VMnRbCl6 [#149]
functional: r²SCAN
E_form: -1.77 eV/atom

AlNb4SiC2 [#187], In substituting for Si, 1/4 substitution
functional: r²SCAN
lattice parameter along the a axis: 3.145 Å
length of lattice vector c: 13.50 Å
⟨d⟩ from the doped site to its 6 NNs: 2.810 Å
relative change in volume per atom: 1.574 %

Sn12Ti3S15P2Se13 [#8], long dopant–dopant distance
functional: LDA
remark: doubtful
net magnetic moment of the simulation cell (spin only): 0.067 μ_B

Zn4Hg3S7 [#119]
functional: r2SCAN+SOC
theoretical largest gap near EF: 1.053 eV
theoretical gap between the highest occupied and lowest unoccupied levels: 1.053 eV

Al2Pd4Mg3 [#164]
functional: GGA-PBEsol
bulk modulus K: 114 GPa

Co7Ta6 [#166], Zn substituting for Co (6-fold site), 1/28 substitution
functional: r²SCAN
lattice parameter along the a axis: 4.842 Å
length of lattice vector c: 25.85 Å
⟨d⟩ from the doped site to its 6 NNs: 2.445 Å
relative change in volume per atom: 0.389 %

AuPdPt2Ba6 [#146]
functional: rev-vdW-DF2
N(E) within ~0.4 eV of EF: 0.587 states/eV per atom

Ni4NbTa3Si4 [#6]
functional: r²SCAN
mean interatomic distance between niobium and its 11 nearest neighbouring atoms: 2.744 Å
mean interatomic distance between tantalum and its 11 nearest neighbouring atoms: 2.739 Å

Cu3YMg3, film with its surfaces parallel to the (0001) planes, ≈9-Å-thick layer with the outermost Mg substituted by Cd, indices in the ordered crystal's lattice basis
functional: HSE06
N(E) within ~0.2 eV of EF: 0.444 states/eV per atom

Nb2Ta2Hf, film with its surfaces parallel to the (0001) planes, ≈10-Å-thick layer with the outermost Ta substituted by Ti, indices in the ordered crystal's lattice basis
functional: PBEsol+DMFT
theoretical E_gap: 0.00 eV

Hf2YN3 [#164], (11-20) slab, 9.7 Å thick film
functional: MVS
N(E) within ~0.2 eV of EF: 0.324 states/eV per atom

TiO2-II [#60], Lu substituting for Ti, 1/16 substitution
functional: GAM
remark: doubtful: it includes the strain energy of another functional's geometry
substitution energy: 1.27 eV

CrTi4C2N3 [#160], S substituting for N (site 1 of 3), 1/12 substitution
functional: r²SCAN
substitution energy: 2.38 eV

orthorhombic PbCsCl3 [#62], Al substituting for Pb, 25% Al doping
functional: DSH
remark: doubtful: the k-mesh, or the interpolation on it, may be too coarse
theoretical largest gap near EF: 2.989 eV
net magnetic moment of the simulation cell (spin only): 0.000 μ_B
largest local spin magnetic moment μ_spin: 0.000 μ_B

LiH2AsOF6 [Imma], neutral H vacancy, 44-atom cell
functional: DD-RSH-CAM
remark: doubtful: differences from other cells or methods may come from unequal k-meshes, smearings or other settings
largest local spin magnetic moment μ_spin: 0.427 μ_B

Ir6Nb7 [#166], (10-11) slab, 8.9 Å thick film
functional: v2-sregTM
workfunction: 4.49 eV